Computed values

1. RP-structured Sr$_2$ZrO$_4$, (001) film, ε$_{biaxial}$ = -2%, SG Pbca, ideal RP axes a ≤ b: r²SCAN+rVV10 (remark: this method missed its lab check; r2SCAN+rVV10 missed a lab check of how strain shifts anatase's soft mode) frequency of the a-polarised soft phonon 85 1/cm, frequency of the soft mode polarized along b 85 1/cm, soft-mode frequency along the c axis 190 1/cm, Δε$_{soft}$/ε$_{ion}$ along a 0.16, Δε$_{soft}$/ε$_{ion}$ along b 0.16, soft-mode fraction of the ionic dielectric constant along c 0.20
2. 4H-SiC, complex formed by an interstitial O atom and a C-on-Si antisite, 4H polytype, charge 0, on the Si site with 4 C at 1.88 to 1.89 Å and the C site with 4 Si at 1.88 to 1.90 Å, atom: O with 1 C at 1.42 Å and 2 Si at 1.61 to 1.96 Å, part of the defect: r2SCAN O Bader charge q (ground state) -1.49 e
3. gas-phase reaction SnH3(NHMe) → SnH4 + HN=CH2: transition-state theory on r²SCAN-D4//PBE0-D3(BJ) (remark: not checked against measurements) log10 k$_{uni}$ (s⁻¹) in the high-pressure limit at 200 °C -15.5, log10 k$_{uni}$ (s⁻¹) in the high-pressure limit at 300 °C -10.6, log10 k$_{uni}$ (s⁻¹) in the high-pressure limit at 400 °C -7.1
4. slab model of the orthorhombic Pca21 ZrO$_2$ (001) surface (free-standing, 6 cation layers), polar axis ∥ c, biaxial strain ε = -3%, uncapped, P+ and P− faces as in the as-cut film: HSE06 on r²SCAN+rVV10 geometries (remark: not checked against measurements) E$_{bulk}$(parent crystal, same strain) − E$_{bulk}$(monoclinic P21/c, unstrained) 147.8 meV per cation
5. Hf$_{0.5}$Zr$_{0.5}$O$_2$ in the tetragonal P42/nmc structure with Nb replacing 6.25% of the cations and N replacing 3.12% of the anions, cell and ions relaxed to zero stress, single Hf$_{15}$Zr$_{15}$Nb$_2$O$_{62}$N$_2$ SQS cell: r²SCAN+rVV10 effective coordination number of Nb 4.4, mean interatomic distance from Nb to its bonded neighbors 1.946 Å, effective coordination number of Hf 6.5, mean interatomic distance from Hf to its bonded neighbors 2.134 Å, effective coordination number of Zr 6.7, mean interatomic distance from Zr to its bonded neighbors 2.154 Å
6. otherwise H-passivated Si(001)-2×1 surface, reaction PH3(g) → PH2* + H* (dissociative adsorption) at neighbouring atoms of two dimers in one row (bare Si and bare Si), 2.36 nm² supercell: r²SCAN+rVV10 d_P-Si (new bond, final state) 2.27 Å, d_H-Si (new bond, final state) 1.49 Å
7. Sr-doped polar orthorhombic HfO$_2$ (Pca2₁) with Sr on 3.12% of cation sites and charge-compensating vacancies on 1.56% of O sites, film orientation (111), biaxial strain -3%, one Hf$_{31}$SrO$_{63}$ SQS, switching path: uniform, via tetragonal: r2SCAN (remark: not checked against measurements; the tetragonal structure is no minimum here, so the path may pass by others) switching barrier E$_b$ 55.5 meV per formula unit, relative energy of the reversed state (initial state = 0, dopants not redistributed) 45.4 meV per formula unit, P$_s$ = ΔP/2 along the c axis 52.5 μC/cm2
8. rutile TiO2 with 1 Sn for Ti in 8 formula units, (001) film at 0% biaxial strain, space group C2/m, the ideal rutile cell's axes a ≤ b, single domain at 0 K and fixed strain: r²SCAN+rVV10 with PBEsol's Born charges and ε∞ (remark: this method missed its lab check; undoped rutile TiO2 comes out much too soft) large-signal ε$_r$ (E ⊥ film plane, ±1 MV/cm) 182, P(1 MV/cm) − P(0) along the film normal 16.03 μC/cm2, stored energy density U (E = 1 MV/cm, out of plane) 7.32 J/cm³